formula & symmetry & system & functional & result \\
\hline
Hg4CdTe5 & P3m1 & (10-10) surface, ending in Hg5Te5 over Hg3Cd2Te5 and, on the other side, ending in Hg3Cd2Te5 over Hg5Te5 & r2SCAN+rVV10 & average surface energy 0.24 J/m^2; directionally averaged mean tensile surface stress f 0.2 N/m \\
La₄RuAu₃ & Pm & (001) slab, outermost layer Au, subsurface La & DFT-r2SCAN & average surface energy 0.88 J/m^2; directionally averaged mean tensile surface stress f 0.4 N/m \\
Ba₄Al₃Ge₅ & P6̄m2 & (101̄0) slab, outermost layer half a layer of Ba, subsurface AlGe₃ and, on the other side, outermost layer half a layer of Ba, subsurface Al₂Ge₂ & DFT-r2SCAN & average surface energy 0.78 J/m^2; directionally averaged mean tensile surface stress f 0.7 N/m \\
CoNiSi₄ & R3̄m & (101̄1) slab, outermost layer Si, subsurface Ni and, on the other side, outermost layer Si, subsurface Co & DFT-r2SCAN & average surface energy 2.08 J/m^2; directionally averaged mean tensile surface stress f 2.5 N/m \\
Ti₆AlSi & P6̄m2 & (101̄0) slab, outermost layer TiSi, subsurface 2 Ti and, on the other side, outermost layer TiAl, subsurface 2 Ti & DFT-r2SCAN & average surface energy 2.11 J/m^2; directionally averaged mean tensile surface stress f 2.5 N/m \\
SrAu₄Al₈Si & P4mm & (001) slab, outermost layer Sr, subsurface Si and, on the other side, outermost layer Au, subsurface 2 Al, Au, 2 Al, Au and 2 Al & DFT-r2SCAN & average surface energy 1.13 J/m^2; directionally averaged mean tensile surface stress f 0.1 N/m \\
Ag₂F₅ & P1̄ & (11̄0) slab, outermost layer Ag, subsurface 2 F and, on the other side, outermost layer F, subsurface F and Ag₂F₂ & DFT-r2SCAN & average surface energy 0.32 J/m^2; directionally averaged mean tensile surface stress f -0.2 N/m \\
CdZnGe₂P₄ & I4̄ & (001) slab, outermost layer half a layer of P, subsurface ZnGe and, on the other side, outermost layer half a layer of P, subsurface CdGe & DFT-r2SCAN & average surface energy 0.89 J/m^2; occupied surface-state level above the bulk VBM 0.13 eV; surface LUMO depth below the bulk conduction band minimum 0.51 eV; directionally averaged mean tensile surface stress f 1.2 N/m \\
Y₃Ni₆Ga₂ & Im3̄m & (211) slab, outermost layer 2 Y, subsurface 2 Ni (out of 3 Ni) and 2 Ga and, on the other side, outermost layer Y, subsurface Ni (out of 3 Ni) and Ni₆Ga₂ & DFT-r2SCAN & average surface energy 1.71 J/m^2; directionally averaged mean tensile surface stress f 0.8 N/m \\
CrPd₅As & P4/mmm & (101) slab, outermost layer Pd, subsurface Pd and Pd and, on the other side, outermost layer Pd, subsurface Pd and CrAs & DFT-r2SCAN & average surface energy 1.49 J/m^2; directionally averaged mean tensile surface stress f 1.3 N/m \\
Pt₃In₇ & Im3̄m & (100) slab, outermost layer 2 In (out of PtIn₄), subsurface 2 In and, on the other side, outermost layer PtIn₂ (out of PtIn₄), subsurface Pt₄In₄ & DFT-r2SCAN & average surface energy 1.12 J/m^2; directionally averaged mean tensile surface stress f 0.8 N/m \\
Ag₂HgGeTe₂Se₂ & C2 & (110) slab, outermost layer half a layer of Hg, subsurface Se and, on the other side, outermost layer half a layer of Hg, subsurface Te & r2SCAN+rVV10 & average surface energy 0.37 J/m^2; directionally averaged mean tensile surface stress f 0.0 N/m \\
HgCd7Te8 & F-43m & (110) surface, ending in Cd4Te4 over HgCd3Te4 and, on the other side, ending in HgCd3Te4 over Cd4Te4 & r2SCAN+rVV10 & average surface energy 0.36 J/m^2; directionally averaged mean tensile surface stress f 0.3 N/m \\
Ca₃MgTe₄ & P4/mmm & (001) slab, outermost layer CaTe, subsurface CaTe and MgTe and, on the other side, outermost layer CaTe, subsurface MgTe & r2SCAN+rVV10 & average surface energy 0.44 J/m^2; directionally averaged mean tensile surface stress f 0.7 N/m \\
PdAgAu₂ & P4/mmm & (100) slab, outermost layer PdAu, subsurface AgAu and, on the other side, outermost layer AgAu, subsurface PdAu & DFT-r2SCAN & average surface energy 1.26 J/m^2; directionally averaged mean tensile surface stress f 1.9 N/m \\
YIr3B2 & P6/mmm & (0001) surface, ending in YB2 over 3 Ir and, on the other side, ending in 3 Ir over YB2 & DFT-r2SCAN & average surface energy 2.38 J/m^2; directionally averaged mean tensile surface stress f 2.6 N/m \\